PBE run on ordered Ge0.625Si0.375 (P1), neutral germanium-site vacancy (site 4 of 5), 32-atom supercell finished: calculated E_gap (HOMO-LUMO) = 0.000 eV
LAK run on eta-Ru2Zr4N finished: calculated E_gap (HOMO-LUMO) = 0.000 eV
PBEsol run on ordered Ge0.25Si0.75 (P3m1), substitutional phosphorus on the silicon site (site 8 of 12), 1 out of 48 (remark: doubtful: the moment doesn't fit the electron count, so bands are partly filled on this k-mesh) finished: calculated E_gap (HOMO-LUMO) = 0.000 eV
PW91 run on Ga2Al2P3As (Pm), Pb substituting for Ga (next to 2 As and 2 P), under +3.6% of biaxial strain in the (100) plane ({0001} on the underlying hexagonal axes), 25% Pb finished: calculated E_gap (HOMO-LUMO) = 0.000 eV
AM05 run on NaSi2 (P4_132), neutral sodium-site vacancy, 24-atom supercell finished: calculated E_gap (HOMO-LUMO) = 0.000 eV
PW91 run on Al2NP (P3m1), substitutional silicon on the nitrogen site (site 1 of 3), 1 out of 9 finished: calculated E_gap (HOMO-LUMO) = 0.000 eV
HSEsol run on SnZrHf2S8 (P2/m), substitutional bismuth on the hafnium site (site 2 of 2), 1 out of 4 (remark: doubtful: the moment doesn't fit the electron count, so bands are partly filled on this k-mesh) finished: calculated E_gap (HOMO-LUMO) = 0.000 eV, net magnetic moment of the simulation cell (spin only) = 0.506 μB, largest on-site spin moment = 0.057 μB
SCAN run on SnGe7Si4 (Cm), substitutional phosphorus on the silicon site (site 4 of 4), 8.33% P doping finished: calculated E_gap (HOMO-LUMO) = 0.000 eV
PBE+D3(BJ) run on arsenic telluride (C2/m), substitutional iodine on the tellurium site (site 2 of 3), 1 out of 18 finished: calculated E_gap (HOMO-LUMO) = 0.000 eV
PBEsol run on ordered Si0.5Ge0.5 (P1), neutral germanium-site vacancy (site 3 of 4), 32-atom supercell finished: calculated E_gap (HOMO-LUMO) = 0.000 eV
PBE run on ordered In0.5Ga0.5P0.5As0.5 (P3m1), substitutional mercury on the indium site (next to 1 As and 3 P), 25% Hg doping finished: calculated E_gap (HOMO-LUMO) = 0.000 eV
LDA run on manganese thiochromite (I4_1/amd) (remark: doubtful: the moment doesn't fit the electron count, so bands are partly filled on this k-mesh) finished: calculated E_gap (HOMO-LUMO) = 0.000 eV